DFT results

[r2SCAN meta-GGA] CoSi2 [Fm-3m], O migration by the interstitial mechanism, at the highest saddle for diffusion in three dimensions, O next to 2 Si and 1 Co, host Co displaced off the lattice sites: minimum O-Si distance = 1.72 Å, minimum O-Co distance = 1.91 Å, distance from O to the nearest ideal Co lattice site (vacant) = 1.12 Å